First-principles data

- ordered MgSe₀.₂S₀.₈ (I4/mmm): r2SCAN with spin-orbit coupling, ΔSCF scaled to measurement Sb³⁺ A-band absorption energy 3.01 eV, Sb(III) photoluminescence (PL) energy 2.22 eV
- rock-salt CaS (Fm-3m), ion: Sb3+: r2SCAN with spin-orbit coupling, ΔSCF scaled to measurement Sb³⁺ A-band absorption energy 3.22 eV, Sb(III) photoluminescence (PL) energy 2.34 eV